| compound | theory | remark | thermochemical threshold energy at 0 K [eV] |
|---|---|---|---|
| the gas-phase dissociative electron attachment e⁻ + BMe(OH) → B(OH) + CH3⁻ | B2GP-PLYP-D3(BJ)//ωB97X-D3(BJ) | not checked against measurements | 2.45 |